Computed values

Compound & Theory & Calculated direct gap Eg,dir [eV] & experiment \\
\hline
wurtzite aluminium antimonide & HSE06@PBE & 1.655 & AlSb (F-43m): smallest direct gap 2.3 eV (300 K) \\